Task: estimate the GGA-PBEsol result for a lone H ad-atom on Ti(0001) (remark: the same calculation in r2SCAN+rVV10 missed its lab check on barriers; the program warned about an electronic state).
Answer: lowest-barrier direction's hop activation energy 0.254 eV

Task: estimate the RPBE//rev-vdW-DF2 result for the reaction (MeCp)* + O* → cyclo[C(CH2)CHCHCHCH]* + OH* on Ir(211).
Answer: ΔE‡ from the separately adsorbed reactants 1.72 eV

Q: What does RPBE give for Cl at the coincidence interface of Rh(111) with N-terminated TiN(111) (one solute atom per 1.00 nm², matched at 16:13 surface cells, rotated by 13.9°, TiN strained by -0.4% and -0.4%) (remark: the same calculation in r2SCAN missed its lab check; an idealized interface, with no sites tried inside the TiN)?
A: The solute-induced change in the work of separation per solute atom in the Rice-Wang model, solute on the Rh side after fracture (negative = embrittling) is -3.31 eV.

Task: estimate the HSE06 result for N in an interstitial position (Nᵢ) in ordered Hf₀.₅Zr₀.₅O₂ in Pc (polar orthorhombic phase, Hf and Zr in alternate (001) planes, charge 0, spin 1/2, about C1 symmetry, nucleus: O with 2 Zr at 2.10 to 2.37 Å and 2 Hf at 2.13 to 2.21 Å, 2.64 Å from the atom with the most spin).
Answer: net p-electron spin within the atom's projector augmented-wave sphere 0.014 electrons